{"compound": "Ga2SeS", "system": "neutral S-on-Ga antisite (next to 1 Ga, 2 S and 1 Se) in a sheet, 32-atom cell", "method": "r²SCAN", "calculated largest energy gap near the Fermi level [eV]": 1.320, "calculated energy gap between occupied and unoccupied states [eV]": 0.646}
{"compound": "tetragonal BaCdAsF", "space_group": "P4/nmm, #129", "system": "(100) slab, 10.9 Å thick", "method": "LDA", "remark": "doubtful: it includes the strain energy of another functional's geometry", "surface formation energy [J/m²]": 0.77}